Crystal & Space group & Theory & Alloy formation energy referenced to the P63/mmc phases of silicon and germanium [meV/atom] \\
\hline
Si7Ge & Cm, no. 8 & r²SCAN & 4.566 \\